According to r2SCAN, the Sr8Hf7TiN16 (12-1) surface (space group C2/m) has an ionisation energy of 2.90 eV.

According to r2SCAN, the (0001) surface of PtAs (space group P-3m1) has a workfunction of 4.55 eV.

At the r2SCAN level, the La2Pt3GaSi4 (121) surface (space group Ibam) shows a surface energy σ of 1.38 J/m^2.

At the r2SCAN level, the Fe2Co5Si (001) surface (space group Pbam) shows a surface energy σ of 2.48 J/m^2.

At the HSE06 with spin-orbit coupling where it matters, at 300 K level, Ba2Sn3O8 (space group C2/m) shows a HSE06 electron DOS mass of 0.38 m_e.

At the r2SCAN level, a dilute Fe solute in Ti2InN (space group P63/mmc) shows an enthalpy of solution of Fe of 0.33 eV, a heat of solution of iron at its solubility limit of 0.47 eV and a ΔV per Fe atom of -5.1 Å^3.

At the r2SCAN level, KGe3As3 (space group Pnma) shows a crystal density of 4.24 g/cc, an E_compound − E_competing phases of 18 meV atom⁻¹ and a cohesive energy of the solid of 3.27 eV per atom.

At the r2SCAN level, Hf5Ir3 (space group P63/mcm) shows an elongation of the equilibrium crystal habit of 1, a flatness of the equilibrium crystal shape of 1.22, a weighted surface energy γ̄ (Wulff shape) of 1.98 J/m^2, a formation energy E_f of 5 nm NPs of -0.568 eV per atom and a Wulff crystal sphericity of 0.97.